Computed values

We ran r2SCAN on a learned potential's paths on Ag vacancy diffusion in Ag2FeSnS4 (silver iron tin sulfide) [I-42m, no. 121] (ion charge: 1, path: the easiest) and found that its activation energy for migration is 0.45 eV.